formula	symmetry	case	functional	energy relative to the unstrained cell [meV/atom]	shear stress [GPa]
SnGeTe2	R-3m	+4.5% shear strain between [1-100] and [0001]	GGA-PBE	9.776	2.316